Calculated properties

PBEsol predicts that ZrV2Ru3 [No. 123] has a calculated bandgap of 0.00 eV.
optB88-vdW gives NbRu3 [No. 25] a ΔE_f of -0.06 eV per atom.
vdW-DF-cx gives La2CdO2 [I4/mmm] (remark: without LO-TO splitting) a top zone-centre optical mode of 403 cm^-1.
vdW-DF-C09 predicts that NbReSeTe3 [No. 156] (remark: doubtful: a missing or small moment may come from starting with too little spin, or none) has a largest on-site spin moment of 0.000 μB.
HSE06 predicts that Zr4Zn3In [P4/mmm] (on the lattice of Zr4Au3In) has an electronic density of states near the Fermi level (within about 0.2 eV) of 0.717 states/eV per atom.
PET-OMat-S (machine-learned potential) gives MgSe2 [No. 12] a mean atomic volume of 25.2 A^3/atom.
optPBE-vdW predicts that TiSnTaS6 [No. 156] has a mean atomic volume of 21.5 A^3/atom.
rSCAN gives CsCl-type FeV (-3% (001) biaxial strain, out-of-plane dimension fixed) (remark: doubtful) a calculated bandgap of 0.00 eV.
PET-OMat-S (machine-learned potential) predicts that ordered Mg0.4Cd0.6S [No. 160] (at 0.5 gigapascals) has a mean atomic volume of 24.7 A^3/atom.
PBEsol predicts that CaP4 [No. 14] has a ΔE_f of -0.49 eV per atom.
SOGGA gives IrInS [No. 31] a hole conductivity effective mass (directional harmonic mean) of 0.592 m0, a G_Hill of 73.46 GPa, a Young's modulus E in the Hill approximation of 187.6 GPa, a ν (Hill average) of 0.277 and a longitudinal wave velocity of the polycrystalline aggregate of 4.750 km/s.
PBEsol+DMFT predicts that TaPd2Al [P4/mmm] has a calculated bandgap of 0.00 eV.
PET-MAD-S 1.6 (machine-learned potential) predicts that Ca3BN3 [P4/mmm] has a ΔE_f of -1.30 eV per atom.
AM05 predicts that ZrAuCu4 [No. 216] has a mean atomic volume of 13.6 A^3/atom.
LDA predicts that ScV2B6 [No. 191] (remark: doubtful: it includes the strain energy of another functional's geometry) has a ΔE_f of -0.86 eV per atom.
r²SCAN+rVV10 gives ordered Mg0.5Zn0.5Te [No. 160] a calculated minimum vertical band gap of 1.833 eV.
LDA predicts that Y3PtAl3Si2 [No. 189] has a ΔE_f of -0.97 eV per atom.
PET-OMat-S (machine-learned potential) predicts that Sc4InGaN6 [P2/m] has a mean atomic volume of 11.5 A^3/atom.
PET-OMat-S+D3(BJ) (machine-learned potential) gives Li2HfCl6 [No. 148] a wavenumber of the lowest-lying optical phonon at the Brillouin zone centre (negative if imaginary) of 87.64 cm^-1.
r2SCAN gives PbTa2O6 [No. 123] (+2.25% axial strain in the [001] direction) a lattice constant a of 3.923 Å, a unit cell dimension c of 8.190 Å, a volumetric mass density of 8.764 g/cm3, a mean distance to the closest neighbouring atom of 2.067 Å, a distance from lead to the closest atom in its first coordination shell of 2.774 Å and a distance from Pb to its farthest first-shell neighbor of 2.778 Å.
MACE-MPA-0 (machine-learned potential) predicts that Ta2ZrVN4 [P4mm] (remark: not the ground state) has a ΔE_f of -1.16 eV per atom.
HSE06 gives ordered AlP0.6Sb0.4 [No. 160] a mean atomic volume of 23.8 A^3/atom.
optPBE-vdW gives SrMgAu2Sn2 [No. 164] an electronic density of states near the Fermi level (within about 0.2 eV) of 0.377 states/eV per atom.
r2SCAN gives VAu4 [No. 139] (+3% (001) biaxial strain, out-of-plane dimension fixed) (remark: without LO-TO splitting) a top zone-centre optical mode of 222 cm^-1.